Computed values

cubic GaPtNb6 (space group #200); DFT (PBEsol); ΔH_f: -0.33 eV atom⁻¹